Calculated properties

## orthorhombic C10H8N2O5 (Ima2, orthorhombic)
r²SCAN+rVV10 results
distance to the convex hull: 262 meV/atom
crystal binding energy relative to isolated atoms: 5.16 eV per atom
crystal density: 1.66 g/cm³

## tetragonal Y2RuPt (P4/mmm, tetragonal)
r2SCAN results
average Bader volume of Y: 14.3 Å³
average Bader volume of Ru: 25.2 Å³
average Bader volume of Pt: 27.3 Å³

## orthorhombic Hf2RhIr (Pmmn, orthorhombic)
r2SCAN results
average partial charge on hafnium by Bader partitioning: 1.68 e
average partial charge on rhodium by Bader partitioning: -1.33 e
average partial charge on iridium by Bader partitioning: -2.03 e

## triclinic C17H11NO (P-1, triclinic)
r²SCAN+SOC results
valence-band spin splitting: 0.00 meV
valence-band spin-splitting strength α_v: 0.00 eV Å
spin-orbit-induced spin splitting in the conduction band: 0.00 meV
conduction-band spin-splitting coefficient α: 0.00 eV Å

## orthorhombic LaNi2Al2 (Fddd, orthorhombic)
r2SCAN results
interband part of Im ε(ω) at a photon energy of 0.5 eV: 107
interband part of Im ε(ω) at a photon energy of 0.75 eV: 52
interband part of Im ε(ω) at a photon energy of 1 eV: 30
interband part of Im ε(ω) at a photon energy of 1.25 eV: 22
interband part of Im ε(ω) at a photon energy of 1.5 eV: 17
interband part of Im ε(ω) at a photon energy of 2 eV: 13

## Cs3MoS3 (C2/m)
r²SCAN+rVV10 results
principal EFG component V_zz at the Mo site: -2.23 ×10²¹ V/m²
EFG asymmetry parameter η at the Mo site: 0.46
absolute value of eQV_zz/h at the molybdenum nucleus: 1.19 MHz
highest nuclear quadrupole resonance frequency of molybdenum: 0.343 MHz

## monoclinic K2PtBr6 (C2/m, monoclinic)
r²SCAN+rVV10 results
density of states effective mass for electrons: 0.80 mₑ
effective DOS N_c (T = 300 K): 1.8e+19 cm⁻³
energy of the next conduction band above the lowest one: 0.93 eV
hole mass: 2.0 mₑ
valence band DOS mass: 3.4 mₑ
hole effective density of states (Nv) at 300 K: 1.6e+20 cm⁻³

## rhombohedral AgCoSe2 (R-3m, rhombohedral)
r2SCAN results
principal EFG component V_zz at the Ag site: -18.3 ×10²¹ V/m²
EFG asymmetry parameter η at the Ag site: 0.00
principal EFG component V_zz at the Co site: 3.70 ×10²¹ V/m²
EFG asymmetry parameter η at the Co site: 0.00
absolute value of eQV_zz/h at the cobalt nucleus: 37.6 MHz
highest nuclear quadrupole resonance frequency of cobalt: 8.06 MHz

## hexagonal Ca2Ga (P-62m, hexagonal)
r2SCAN results
dip position in the reflection spectrum: 440 nm
dip reflectivity R_dip: 43 %

## Sr2Rh2Cu3 (C2/m)
r2SCAN results
B_0: 75 GPa

## triclinic BiZr3F15 (P-1, triclinic)
r2SCAN results
average Bader volume of Bi: 15.3 Å³
average Bader volume of Zr: 9.6 Å³
average Bader volume of F: 14.2 Å³

## orthorhombic Sr8MgAl2 (Immm, orthorhombic)
r2SCAN results
average Bader volume of Sr: 29.4 Å³
average Bader volume of Mg: 72.3 Å³
average Bader volume of Al: 71.5 Å³

## monoclinic Ca3Ga2Sn4 (C2/m, monoclinic)
r2SCAN results
free-carrier plasma frequency: 2.25 eV
rms band velocity at the Fermi level: 4.81 ×10⁵ m/s
product of resistivity and mean free path: 51.9 ×10⁻¹⁶ Ω m²
plasma frequency along the direction where it is lowest: 1.28 eV
largest principal plasma frequency: 3.02 eV
resistivity scaling figure of merit ρλ for the best axis: 32.6 ×10⁻¹⁶ Ω m²

## trigonal TmYO2(CN2) (P3m1, trigonal)
r2SCAN results
ΔE(VB1–VB2): 0.00 eV

## Y2MgZrN (P4/mmm)
r2SCAN results
average Bader volume of Y: 19.3 Å³
average Bader volume of Mg: 19.1 Å³
average Bader volume of Zr: 34.3 Å³
average Bader volume of N: 15.3 Å³

## orthorhombic SmRhIn2 (Cmcm, orthorhombic)
r2SCAN results
average Bader volume of Sm: 19.9 Å³
average Bader volume of Rh: 22.9 Å³
average Bader volume of In: 22.8 Å³